DFT results

ordered Ba₀.₅Sr₀.₅AgSF [P4mm, no. 99] / r2SCAN (remark: signs depend on the cell's orientation) / ionic part of the EO coefficient r33 -1.13 pm/V / ionic part of the EO coefficient r13 0.68 pm/V / ionic part of the EO coefficient r51 -0.97 pm/V
HfY₂CaO₆ [R3, no. 146] / r2SCAN (remark: signs depend on the cell's orientation) / ionic part of the EO coefficient r13 -1.00 pm/V / ionic part of the EO coefficient r11 -0.86 pm/V / ionic part of the EO coefficient r33 -0.71 pm/V / ionic part of the EO coefficient r51 -0.32 pm/V / ionic part of the EO coefficient r22 -0.15 pm/V / ionic part of the EO coefficient r41 -0.07 pm/V
ordered BaW₀.₅Mo₀.₅O₄ [I4̄, no. 82] / r2SCAN (remark: signs depend on the cell's orientation) / ionic part of the EO coefficient r63 -0.07 pm/V / ionic part of the EO coefficient r13 -0.02 pm/V / ionic part of the EO coefficient r51 0.00 pm/V / ionic part of the EO coefficient r41 -0.01 pm/V
zinc-blende BePo [F4̄3m, no. 216] / r2SCAN (remark: signs depend on the cell's orientation) / ionic part of the EO coefficient r41 1.16 pm/V
Pb3Zn3WO6(PO4)2 [P321] / r2SCAN (remark: signs depend on the cell's orientation) / ionic part of the EO coefficient r11 5.45 pm/V / ionic part of the EO coefficient r41 0.38 pm/V
ordered Mg₀.₄Zn₀.₆Se₀.₂S₀.₈ [I4̄m2, no. 119] / r2SCAN (remark: signs depend on the cell's orientation) / ionic part of the EO coefficient r13 0.17 pm/V / ionic part of the EO coefficient r51 -0.06 pm/V
CdTe [P6₄22, no. 181] / r2SCAN and r2SCAN+rVV10 (remark: signs depend on the cell's orientation) / ionic part of the EO coefficient r41 1.46 pm/V
Te2O5 [P21] / r2SCAN (remark: signs depend on the cell's orientation) / ionic part of the EO coefficient r22 2.60 pm/V / ionic part of the EO coefficient r43 2.34 pm/V / ionic part of the EO coefficient r32 2.04 pm/V / ionic part of the EO coefficient r41 -0.48 pm/V / ionic part of the EO coefficient r63 0.43 pm/V / ionic part of the EO coefficient r52 0.60 pm/V
CaTi₂O₁₀P₂ [Fdd2, no. 43] / r2SCAN (remark: signs depend on the cell's orientation) / ionic part of the EO coefficient r33 -14.7 pm/V / ionic part of the EO coefficient r51 -12.6 pm/V / ionic part of the EO coefficient r13 -7.24 pm/V / ionic part of the EO coefficient r23 -2.31 pm/V / ionic part of the EO coefficient r42 0.20 pm/V
ZrAg₂BaS₄ [I222, no. 23] / r2SCAN and r2SCAN+rVV10 (remark: signs depend on the cell's orientation) / ionic part of the EO coefficient r52 4.33 pm/V / ionic part of the EO coefficient r63 2.96 pm/V / ionic part of the EO coefficient r41 2.75 pm/V
TiBaTeO₆ [P312, no. 149] / r2SCAN (remark: signs depend on the cell's orientation) / ionic part of the EO coefficient r22 -3.21 pm/V / ionic part of the EO coefficient r41 0.81 pm/V
BaGaON [Pca21] / r2SCAN (remark: signs depend on the cell's orientation) / ionic part of the EO coefficient r33 1.33 pm/V / ionic part of the EO coefficient r42 -1.68 pm/V / ionic part of the EO coefficient r13 -0.51 pm/V / ionic part of the EO coefficient r23 -0.05 pm/V / ionic part of the EO coefficient r51 0.03 pm/V
GaBe₂CuSe₄ [I4̄2m, no. 121] / r2SCAN (remark: signs depend on the cell's orientation) / ionic part of the EO coefficient r63 -0.13 pm/V / ionic part of the EO coefficient r41 -0.07 pm/V
Zr₃Sr₅F₂₂ [P2₁2₁2, no. 18] / r2SCAN (remark: signs depend on the cell's orientation) / ionic part of the EO coefficient r52 -0.41 pm/V / ionic part of the EO coefficient r63 0.36 pm/V / ionic part of the EO coefficient r41 -0.17 pm/V
ordered W₀.₇₅Mo₀.₂₅SeS [P3m1, no. 156] / r2SCAN and r2SCAN+rVV10 (remark: signs depend on the cell's orientation) / ionic part of the EO coefficient r33 0.00 pm/V / ionic part of the EO coefficient r22 -0.01 pm/V / ionic part of the EO coefficient r51 0.00 pm/V / ionic part of the EO coefficient r13 0.00 pm/V
SnNaP [P6₃mc, no. 186] / r2SCAN and r2SCAN+rVV10 (remark: signs depend on the cell's orientation) / ionic part of the EO coefficient r33 -0.51 pm/V / ionic part of the EO coefficient r13 -0.24 pm/V / ionic part of the EO coefficient r51 0.04 pm/V